HSE12s gives the (11-20) surface of Cs2KI3 in P-3m1 (5.2 Å film) a theoretical direct band gap of 4.646 eV.